DFT results

wurtzite GaN (P63mc), P on N's site next to interstitial F, net spin 1 μB at charge 0 and 0 μB at charge -1 / DD-r2SCAN + one-dimensional multiphonon theory with HSE06 coupling (remark: one charge is never the lowest (negative U); such values missed their lab check badly, and real capture can be far faster) / direct nonradiative multiphonon electron capture cross section at T = 300 K, initial charge state 0 1.2e-19 cm²
beta-Ga2O3 (C2/m), Li on Ga's site next to a vacancy of O, on the O site with 3 Ga neighbours at a mean 1.91 Å and the Ga site with 6 O neighbours at a mean 2.00 Å, net spin 1 μB at charge -1 and 0 μB at charge -2, in a metastable form at charge -2 / HSE06 + one-dimensional multiphonon theory (remark: one charge is never the lowest (negative U); such values missed their lab check badly, and real capture can be far faster) / direct nonradiative multiphonon electron capture cross section at T = 300 K, initial charge state -1 1.4e-16 cm² / direct nonradiative multiphonon electron capture cross section at T = 150 K, initial charge state -1 4.5e-18 cm² / direct nonradiative multiphonon electron capture cross section at T = 450 K, initial charge state -1 6.8e-16 cm² / nonradiative electron capture coefficient at 300 K, direct multiphonon emission, for a center initially in charge state -1 3.3e-09 cm³/s / thermal activation energy of σ_n near 300 K, electron capture at q = -1 0.11 eV
zinc-blende GaAs (F-43m), Te on As's site next to a vacancy of As, net spin 1 μB at charge +1 and 0 μB at charge 0 / DD-r2SCAN + one-dimensional multiphonon theory with HSE06 coupling (remark: one charge is never the lowest (negative U); one vibration describes it poorly; from an extrapolated curve; such values missed their lab check badly, and real capture can be far faster) / σ_p(T = 300 K) for direct multiphonon capture of a hole at a defect of charge 0 2.4e-14 cm²
bixbyite indium oxide, In-site Pd, In site, CN = 6 (O), d_avg = 2.18 Å, M = 0 μB (q = +1), 1 μB (q = 0) / HSE06 + one-dimensional multiphonon theory (remark: other routes probably dominate; such values missed their lab check badly, and real capture can be far faster) / direct nonradiative multiphonon electron capture cross section at T = 300 K, initial charge state +1 2.6e-18 cm² / direct nonradiative multiphonon electron capture cross section at T = 150 K, initial charge state +1 4.7e-19 cm² / direct nonradiative multiphonon electron capture cross section at T = 450 K, initial charge state +1 6.8e-18 cm² / nonradiative electron capture coefficient at 300 K, direct multiphonon emission, for a center initially in charge state +1 6.4e-11 cm³/s / thermal activation energy of σ_n near 300 K, electron capture at q = +1 0.07 eV